Simulation summary

Crystal & System & Theory & Remark & Stable charge state across the a-InGaZnO₄ band gap [e] \\
\hline
a regular Si atom (as a self-trapping site) near the interface of amorphous SiO2 on amorphous InGaZnO4 & 0.1 Å into the amorphous InGaZnO4 from interface 2, at a site bonded to 4 O & HISS & one site in one model; shallow levels aren't counted & 0.00 \\
tungsten substituting for gallium together with added hydrogen near the amorphous HfO₂/amorphous InGaZnO₄ interface & at a depth of 1.4 Å in amorphous InGaZnO₄ from interface 1 & HSE06 & one site in one model; shallow levels aren't counted; includes a wider rearrangement of the stack & 4 \\